DFT results

Crystal  System  Functional  Remark  Result
CH₃/RhAl(110) adsorption system (Al/Rh-terminated, precovered with 15.8 Rh atoms nm⁻²)  slab area 1.01 × 10⁻¹⁴ cm² per cell  r2SCAN+rVV10//rev-vdW-DF2  the same calculation in rev-vdW-DF2 missed its lab check on clean surfaces  adsorption energy, with more negative values meaning stronger binding -2.44 eV; change in adsorption energy relative to the clean surface (positive = weaker binding) -0.53 eV
O₃ adsorbed on the (0001) surface of Ru precovered with 1.3 chd per nm²  1.59 nm² cell, chd: 1,3-cyclohexadiene  optB88-vdW//rev-vdW-DF2  the same calculation in rev-vdW-DF2 missed its lab check on clean surfaces; includes a transfer of charge that depends on the cell, and is probably overstated; an adsorbed state may be short-lived; only a state on top of the layer, and a chemisorbed one may have been missed; it may split as it lands; the search may have missed a lower arrangement of the layer  adsorption energy, with more negative values meaning stronger binding -0.96 eV
Si-precovered Ir(111) (7.8 Si per nm²) with adsorbed SiH(CH₃)₃  slab area 1.03 × 10⁻¹⁴ cm² per cell  rev-vdW-DF2  this method missed its lab check on clean surfaces  adsorption energy, with more negative values meaning stronger binding -0.40 eV
adsorbed AlH(CH₃)₂ on Al-terminated Al₃Ti(110) carrying 15.0 pre-adsorbed F per nm²  slab area 1.4 × 10⁻¹⁴ cm² per cell  rev-vdW-DF2  this method missed its lab check on clean surfaces; the surface itself rearranges; an adsorbed state may be short-lived; the layer has a lower arrangement that the search missed; may include a further rebuilding of the surface  adsorption energy, with more negative values meaning stronger binding -0.97 eV
CoCp(CO)2 adsorbed on fluorinated bixbyite Y2O3(111), with 3.1 bridging F per nm²  coverage 0.52 per nm², intact  ωB97M-V//r2SCAN+rVV10  not checked against measurements  Ead (negative values indicate attraction to the surface) -1.13 eV
adsorbed CH₃ on Si-terminated NbSi₂(101̄2) carrying 9.1 pre-adsorbed Cl per nm²  slab area 1.53 × 10⁻¹⁴ cm² per cell  RPBE//rev-vdW-DF2  the same calculation in rev-vdW-DF2 missed its lab check on clean surfaces; the surface itself rearranges; the layer rearranges into a higher form than its reference, and a lower one may exist; the layer has a lower arrangement that the search missed; the search may have missed a lower arrangement of the layer; may include a further rebuilding of the surface  adsorption energy, with more negative values meaning stronger binding -1.30 eV; change in adsorption energy relative to the clean surface (positive = weaker binding) 0.73 eV
Al(CH₃)₃* on Al/Ni-terminated NiAl(110) bearing 3.0 pre-adsorbed N,N′-dimethylacetamidinate (Me-amd) ligands per nm²  1.64 nm² cell, Me-amd: N,N'-dimethylacetamidinate  rev-vdW-DF2  this method missed its lab check on clean surfaces  adsorption energy, with more negative values meaning stronger binding -0.44 eV
Ru(acac)2(CO)2 adsorbed on Al-terminated RuAl(100) precovered with 4.3 C2H5 per nm²  1.61 nm² cell, acac: acetylacetonate  r2SCAN+rVV10//rev-vdW-DF2  the same calculation in rev-vdW-DF2 missed its lab check on clean surfaces  adsorption energy, with more negative values meaning stronger binding -1.76 eV
Si(OEt)4 adsorbed on a free monolayer of WS2  non-dissociative adsorption, θ = 0.72 nm⁻²  r2SCAN+rVV10  not checked against measurements  Ead (negative values indicate attraction to the surface) -0.72 eV
IrCl₃ adsorbed on Si-terminated IrSi(011) (axes b < a < c) precovered with 7.6 Cl per nm²  slab area 1.57 × 10⁻¹⁴ cm² per cell  r2SCAN+rVV10//rev-vdW-DF2  the same calculation in rev-vdW-DF2 missed its lab check on clean surfaces; the layer rearranges into a higher form than its reference, and a lower one may exist; an adsorbed state may be short-lived  adsorption energy, with more negative values meaning stronger binding -2.53 eV
Si₂Cl₆ adsorbed on the hydroxylated bixbyite In₂O₃ (111) surface (3.4 bridging OH nm⁻²)  non-dissociative adsorption, θ = 0.56 nm⁻²  r2SCAN+rVV10  not checked against measurements; at best metastable, as a reacted form is lower in r2SCAN+rVV10; a bond of the surface opens  Ead (negative values indicate attraction to the surface) -1.97 eV
Si₂H₆ adsorbed on the Cl-precovered (8.1 nm⁻²), Si-terminated (112) surface of tetragonal MoSi₂  slab area 1.24 × 10⁻¹⁴ cm² per cell  RPBE//rev-vdW-DF2  the same calculation in rev-vdW-DF2 missed its lab check on clean surfaces; the surface itself rearranges; the layer has a lower arrangement that the search missed; may include a further rebuilding of the surface  adsorption energy, with more negative values meaning stronger binding 0.33 eV; change in adsorption energy relative to the clean surface (positive = weaker binding) 0.13 eV